{"compound": "reduced-density amorphous InGaZnO4 (ρ = 4.75 g cm⁻³)", "system": "O atom (bonded to 2 Ga and 1 Zn; 3.78 Å from the defect) at an O vacancy (charge 0; the missing O was bonded to 1 In, 1 Ga and 1 Zn; nearest metals Ga at 1.5 Å, In at 1.9 Å, Zn at 2.2 Å, Ga at 3.3 Å and Ga at 3.4 Å)", "method": "LAK on r2SCAN geometries", "remark": "such values missed their lab check; a learned potential made the glass", "¹⁷O C_Q [MHz]": 3.92}